Computed values

ScAg2GaS4 in P1 | PET-MAD-S 1.6 (machine-learned potential) | polycrystalline transverse sound velocity 1.702 km/s | θD from the mean sound velocity 202.2 K
triclinic C10H14N4NiO10 in P-1 | PBEsol+DMFT | maximum PM-phase persistent d-shell moment 1.862 Bohr magnetons | largest unscreened (instantaneous) d-shell local moment 1.903 Bohr magnetons
MgFeIr in Imma, spins parallel | PBEsol | net magnetic moment μ 0.70 μB per atom
monoclinic Al2Si2O7 in P21/m | HSE06+BSE | refractive index at 589 nm including excitonic effects 1.726; vs experiment: Al2Si2O7 (high-pressure phase): refractive index 1.757 (at 589 nm, mean index, synthesised above about 100 kbar, possible OH content)
tetragonal AlV4Mo5 in P4/mmm | PET-OMAD-S (machine-learned potential) (remark: without LO-TO splitting) | highest phonon wavenumber at q = 0 (without LO–TO splitting) 317 cm-1
zinc-blende CuBr | PBEsol | bulk modulus B 54 GPa; vs experiment: bulk modulus 39 GPa (zincblende)
hexagonal Ni2PdCuIn2 in P-6m2 | PET-OMat-S (machine-learned potential) | minimum optical phonon frequency ω_min at the Γ point (imaginary modes negative) -69.55 cm-1
hexagonal HoCo3Cu2 in P6/mmm | MACE-MPA-0 (machine-learned potential) | average volume per atom 14.0 Å³ per atom
rhombohedral Hf3ZrS8 in R-3m, same cell size and shape as Hf3VS8 | TASK | computed minimum vertical band gap 1.286 eV
Au3Al in Immm | PBEsol | density of states within about 0.2 eV of the Fermi energy 0.232 states/eV per atom | average Fermi velocity 9.504 10⁵ m/s
Pb3HgTe4 in P4/mmm, at 4 GPa | rMS-RPBEl | average volume per atom 30.4 Å³ per atom
In4PSb3 in I-42m | HSE06 | enthalpy of formation -0.23 eV per atom
monoclinic RuTeSe in P2/m | PET-OMat-S (machine-learned potential) | bulk modulus B 115 GPa
rhombohedral Co3Ni4 in R3 | MEAM (force field) | G_VRH 88.88 GPa | aggregate Young's modulus Y (VRH) 232.3 GPa | elastic stiffness constant C11 333.5 GPa | elastic stiffness constant C12 143.5 GPa | elastic stiffness constant C13 125.7 GPa | elastic stiffness constant C33 349.6 GPa
cubic Tl2SnBr6 in Fm-3m | PBEsol | average volume per atom 30.8 Å³ per atom
Ba4CuAgAu2O8 in I4/mmm, at 5 GPa | vdW-DF | computed bandgap energy 0.00 eV
monoclinic Cd4SnSiO8 in P2/m | r2SCAN | conduction-band effective mass 0.20 m0
monoclinic Sr2Ni6Sn in C2/m, uniaxially strained by +1% along [100] | MGGAC | computed bandgap energy 0.00 eV
TiPtIn in P-62m | PBEsol+DMFT | maximum PM-phase persistent d-shell moment 0.345 Bohr magnetons | largest unscreened (instantaneous) d-shell local moment 1.636 Bohr magnetons | quasiparticle mass enhancement factor m*/mb 1.384
hexagonal MoPd3 in P63/mmc | PET-OMat-S (machine-learned potential) | bulk modulus B 212 GPa
orthorhombic RhCu5Ir3 in Imm2 | PBEsol | density of states within about 0.2 eV of the Fermi energy 1.103 states/eV per atom
trigonal AlGeTe3 in P-31m | vdW-DF2 (remark: doubtful: it includes the strain energy of another functional's geometry) | enthalpy of formation -0.16 eV per atom
Cr5Co in Cmmm | PBEsol (remark: not the ground state) | density of states within about 0.2 eV of the Fermi energy 1.005 states/eV per atom | spin polarization around the Fermi energy 14.02 % | largest on-site spin moment 1.201 Bohr magnetons
kyanite (Al2SiO5) in P-1, +1.5% uniaxial strain along [010] | PBEsol | orientationally averaged effective hole mass (harmonic average) 2.601 m0 | strain energy 1.817 meV per atom | stress along the uniaxial loading direction (positive for tension) 4.502 GPa
orthorhombic In5AlAs4Sb2 in Pmm2, +1.8% shear, axes [010] and [100] | HSE06 | computed bandgap energy 0.26 eV
trigonal Ga2B4N5P in P3m1 | HSE06 (remark: doubtful: it includes the strain energy of another functional's geometry) | enthalpy of formation 0.18 eV per atom
Co5Ga3 in Cmmm | MS0 | net magnetic moment μ 0.78 μB per atom
tetragonal VAu in P4/mmm | PET-OMat-S (machine-learned potential) | elastic stiffness constant C44 95.39 GPa | ν_VRH 0.333 | polycrystalline longitudinal elastic wave velocity vl 4.111 km/s | polycrystalline transverse sound velocity 2.059 km/s | θD from the mean sound velocity 274.8 K
orthorhombic Ti3Co2Cu2Al in Pmm2 | r2SCAN | net magnetic moment μ 0.12 μB per atom
trigonal In3Al3P2As4 in P3m1, ε_biax = -0.75% in the (0001) plane | HSE06 | lattice parameter a 4.078 Å | c-axis length 20.31 Å | crystallographic density Dx 4.467 g cm⁻³ | ⟨dNN⟩ 2.476 Å | minimum distance from In to its nearest neighbors 2.557 Å | first-shell In bond distance (max.) 2.634 Å
triclinic C10H2F4O2S in P-1 | DD-RSH-CAM | computed minimum vertical band gap 6.307 eV
monoclinic C7H7NO2S4 in P21/c, at 3 GPa | r2SCAN+D3(BJ) (remark: doubtful) | orientationally averaged effective hole mass (harmonic average) 4.617 m0